Calculated properties

In2AsN (P4/mmm)
functional: rev-vdW-DF2
remark: doubtful: the cell and its end members may not have kept one structure
InN–InAs mixing energy (Fm-3m endmembers as reference): 424.6 meV per atom